At the r2SCAN level, ordered In0.75Al1.25O3 (Ia-3d) shows a compression modulus of 184 GPa. According to r2SCAN, Sr2Zn3Ga5 (P-4m2) has a compression modulus of 58 GPa. According to r2SCAN, ThAuSi (P-6m2) has a compression modulus of 129 GPa. According to r2SCAN, TlPt2S3 (P-3m1) has a compression modulus of 35 GPa. According to r2SCAN, Ni7Ge4 (Imm2) has a compression modulus of 179 GPa. According to r²SCAN+rVV10, Sc(NO3)2(OH)·3H2O (P-1) has a compression modulus of 22 GPa. According to r2SCAN, Li6TeO6 (R-3) has a compression modulus of 53 GPa. At the r2SCAN level, PrRu2B2 (Fddd) shows a compression modulus of 183 GPa.